Simulation summary

According to r2SCAN, an O atom (bonded to 2 In, 1 Ga and 1 Zn; 2.98 Å from the defect) at an O vacancy holding two H (charge 0; as two H on metals; the missing O was bonded to 1 In and 2 Ga; nearest metals Ga at 1.6 Å, In at 2.2 Å, Ga at 2.5 Å, Zn at 2.9 Å and Ga at 3.6 Å) in amorphous InGaZnO4 of low density (5.53 g/cm³) (remark: not checked against measurements; a learned potential made the glass; with the core hole its sign may differ) has an initial-state O 1s core-level binding energy shift relative to the O average in the defect-free film of 0.41 eV and an initial-state O 1s core-level binding energy shift relative to the same atom in the defect-free structure of 0.08 eV.